First-principles data

compound  symmetry  case  theory  result
rhombohedral Ga5PAs3Sb  R3m  -  N12  E_form -0.28 eV/atom
cubic InCuNiTi  F-43m  -  HSE06  V/N 14.4 A^3/atom
YAuAgIn  F-43m  -  WC  D(E) averaged from about 0.2 eV below to about 0.2 eV above EF 0.363 states/eV per atom; Fermi-surface average of vF 7.497 10⁵ m/s
orthorhombic Al5P4As  Imm2  under an applied pressure of 2 GPa  PET-MAD-S 1.6 (machine-learned potential)  V/N 20.5 A^3/atom
PtSe  R3m  +3% biaxial strain in the (0001) plane  MS-B86bl  D(E) averaged from about 0.2 eV below to about 0.2 eV above EF 0.495 states/eV per atom
rhombohedral WSTe  R3m  under an applied pressure of 2 GPa  rev-vdW-DF2  lattice parameter along the a axis 3.331 angstrom; unit cell dimension c 19.29 angstrom; density 9.230 g/cm³; mean nearest-neighbour (NN) spacing 2.527 angstrom; shortest S nearest-neighbour distance 2.431 angstrom; maximum distance from S to its first-shell neighbors 2.431 angstrom
orthorhombic HfSr2Te4  Pbam  -  PBEsol  arithmetic mean of the Voigt and Reuss shear moduli 18.64 GPa; VRH-averaged elastic modulus E 47.83 GPa; Poisson's ratio from the Hill-averaged bulk and shear moduli 0.283; polycrystalline longitudinal sound velocity 3.179 km s⁻¹; polycrystalline shear wave velocity 1.748 km s⁻¹
trigonal AgAuF6  P312  -  PBEsol  electron effective mass 1.15 mₑ